Q: What does r²SCAN give for rhombohedral NaRaY(BO3)2 (space group R-3, no. 148)?
A: The calculated E_g (direct) is 4.20 eV and the calculated band gap with SOC is 4.21 eV.